Calculated properties

Crystal	Symmetry	System	Method	Remark	Result
Mg2Pb4S5Se	P3m1, no. 156	-	DFT-PBE	-	hole mass (harmonic mean over directions) 1.236 m_e
CaMgNH	I41md, no. 109	-	PBE+D3(BJ)	doubtful	hole mass (harmonic mean over directions) 1.133 m_e
YPb2TaO6	Amm2, no. 38	uniaxial strain ε = +4.5% along [010]	PW91	-	hole mass (harmonic mean over directions) 0.773 m_e; energy relative to the unstrained cell 10.61 meV/atom; uniaxial stress, positive in tension 4.614 GPa
ZrOS	P-4m2, no. 115	-	DFT-PBEsol	doubtful	hole mass (harmonic mean over directions) 3.972 m_e
InAlSe2	Cm, no. 8	uniaxial strain ε = +2% along [100]	PBE+D3(BJ)	-	hole mass (harmonic mean over directions) 0.307 m_e; energy relative to the unstrained cell 1.815 meV/atom; uniaxial stress, positive in tension 1.273 GPa
Ga2Te2ClI	-	2D form, +0.75% equibiaxial in-plane strain	DFT-PBEsol	-	hole mass (harmonic mean over directions) 0.365 m_e; energy relative to the unstrained cell 0.367 meV/atom; mean in-plane stress, positive in tension 0.339 N/m
TiSi2O6	C2, no. 5	biaxial ε∥ = +1%, (100) plane	DFT-r2SCAN	-	hole mass (harmonic mean over directions) 2.677 m_e
Ba3HfZr2O9	Cmmm, no. 65	-	PBEsol+U	doubtful	hole mass (harmonic mean over directions) 1.186 m_e
WMoTe4	P-6m2, no. 187	biaxial ε∥ = +1.5%, (0001) plane	DFT (LDA)	-	hole mass (harmonic mean over directions) 1.250 m_e
K2TlScBr6	Fm-3m, no. 225	-	DFT-PBE	-	hole mass (harmonic mean over directions) 0.585 m_e
YSc3InN5	R3m, no. 160	-	DFT-PBE	-	hole mass (harmonic mean over directions) 0.416 m_e; shear modulus (Hill average) 117.9 GPa; Young's modulus (Hill average) 290.5 GPa; elastic constant C11 358.8 GPa; elastic constant C12 100.6 GPa
cubic SrTiO3	Pm-3m	+2% uniaxial strain along [110], other dimensions held	PW91	-	hole mass (harmonic mean over directions) 1.206 m_e; energy relative to the unstrained cell 4.350 meV/atom; uniaxial stress, positive in tension 5.986 GPa
tetragonal PbTiO3	P4mm, no. 99	4 GPa	DFT (LDA)	-	hole mass (harmonic mean over directions) 0.421 m_e
Mg3CdS4	P-43m, no. 215	biaxial ε∥ = -4.5%, (111) plane	GLLB-SC	-	hole mass (harmonic mean over directions) 0.685 m_e
α-Si3N4	-	biaxial ε∥ = -1.5%, (11-20) plane	DFT-PBEsol	doubtful	hole mass (harmonic mean over directions) 1.317 m_e
Li6S2HI	C2	+3% biaxial strain in the (001) plane	DFT-PBEsol	-	hole mass (harmonic mean over directions) 1.164 m_e; energy relative to the unstrained cell 4.659 meV/atom; mean in-plane stress, positive in tension 1.434 GPa
SiCO4	P4/nbm, no. 125	-	DFT (LDA)	-	hole mass (harmonic mean over directions) 1.690 m_e
ZrNCl	R-3m, no. 166	(0001) in-plane biaxial strain of -4.5%, no out-of-plane cell relaxation	r2SCAN+D3(BJ)	-	hole mass (harmonic mean over directions) 0.696 m_e; energy relative to the unstrained cell 67.06 meV/atom; mean in-plane stress, positive in tension -15.23 GPa
KLaSn2O6	P4/mmm, no. 123	-	DFT-PBEsol	doubtful	hole mass (harmonic mean over directions) 1.935 m_e
Sn4S7Se	Pm, no. 6	-	PBE+D3(BJ)	-	hole mass (harmonic mean over directions) 0.756 m_e
SrCaO2	P4/mmm, no. 123	-	DFT-r2SCAN	-	hole mass (harmonic mean over directions) 0.909 m_e; shear modulus (Hill average) 68.31 GPa; Young's modulus (Hill average) 167.9 GPa; elastic constant C11 191.7 GPa; elastic constant C12 64.16 GPa
BN	-	2D form	GLLB-SC	-	hole mass (harmonic mean over directions) 0.805 m_e
InGaY2N4	Pm, no. 6	-	DFT (LDA)	doubtful	hole mass (harmonic mean over directions) 1.803 m_e
LiAlO2	P41212	-	optB88-vdW	-	hole mass (harmonic mean over directions) 2.568 m_e
In2GaAl2Sb5	Cm, no. 8	-	PBE+D3(BJ)	-	hole mass (harmonic mean over directions) 0.071 m_e
In3Ga2AlP6	Cm, no. 8	-	DFT-r2SCAN	-	hole mass (harmonic mean over directions) 0.233 m_e
BeZn3S4	P3m1	+2% biaxial strain in the (11-20) plane, other dimensions held	DFT-r2SCAN	-	hole mass (harmonic mean over directions) 0.555 m_e; energy relative to the unstrained cell 8.287 meV/atom; mean in-plane stress, positive in tension 3.653 GPa
Sc3InN4	C2/m, no. 12	-	DFT-PBE	-	hole mass (harmonic mean over directions) 0.572 m_e
InGaO3 II	-	biaxial ε∥ = -1%, (0001) plane	DFT-PBE	doubtful	hole mass (harmonic mean over directions) 1.672 m_e
YScInN3	P3m1, no. 156	under +1.5% shear between [11-20] and [1-100]	DFT-PBE	doubtful	hole mass (harmonic mean over directions) 0.473 m_e
PbAs2O2Te2	R-3m, no. 166	-	rVV10	-	hole mass (harmonic mean over directions) 0.457 m_e
Pb2HfTiO6	I4mm, no. 107	5 GPa	DFT-r2SCAN	-	hole mass (harmonic mean over directions) 0.508 m_e